DFT results

formula; symmetry; case; functional; maximum first-shell bond length around hafnium [Å]; (100) out-of-plane strain [%]
orthorhombic ordered Hf0.75Ti0.25Ir; Imm2; -1% equibiaxial strain in (100); r2SCAN meta-GGA; 3.489; 0.682